Within PBE, a two-dimensional (2D) nanosheet of VSnSe4 (+2% uniaxial strain along the shortest lattice vector, other dimensions fixed) (remark: doubtful) is found to have a degree of spin polarisation around E_F of 59.57 % and a highest spin magnetic moment among all atomic sites of 0.953 Bohr magnetons. cubic V4AlSe8 [F-43m] was studied in WC (remark: doubtful: the average over energy may be far from the value at the Fermi level itself, and can even change the other way), where its degree of spin polarisation around E_F equals -22.99 %.